Formula  Case  Functional  Shortest nonbonded distance from O of the adsorbed species to In of the substrate surface [Å]  Largest Δd(C-O) on adsorption [Å]  Largest Δd(O-H) on adsorption [Å]  Largest Δd(C-H) on adsorption [Å]
MeOH adsorbed on InP(100)-(2×2), ending in P dimers with one H each  coverage 0.72 × 10¹⁴ cm⁻², molecular state  r²SCAN+rVV10  2.85  0.011  0.006  -0.003